CuAu-ordered AlGaAs2, Nb_Ga defect, atomically ordered alloy | r²SCAN with HSE06 band edges | ZPL of the conduction-band-to-defect transition (initial charge state +1): 1.28 eV | lattice relaxation energy for electron capture by the +1 charge state: 0.12 eV | mean phonon energy Eph for capture of an electron by the +1 charge state: 35 meV | lower bound on the electron–phonon coupling strength (Huang–Rhys S) for electron capture at defect charge +1: 3.6 | classical NMP barrier (e⁻ capture, initial charge state +1): 2.70 eV | 300 K emission peak width (FWHM) for capture of a CBM electron by the +1 charge state: 0.20 eV
Al8SbAs7 (space group F-43m, cubic), Cd_Al defect, site 16e of an ordered alloy, neighbours 3×As and 1×Sb, ⟨d⟩ = 2.49 Å | HSE06 (remark: not checked against measurements) | ZPL of the conduction-band-to-defect transition (initial charge state 0): 0.92 eV | lattice relaxation energy for electron capture by the 0 charge state: 0.19 eV | mean phonon energy Eph for capture of an electron by the 0 charge state: 35 meV | lower bound on the electron–phonon coupling strength (Huang–Rhys S) for electron capture at defect charge 0: 5.5 | classical NMP barrier (e⁻ capture, initial charge state 0): 0.70 eV | peak photon energy emitted if electron capture by the 0 charge state is radiative: 0.73 eV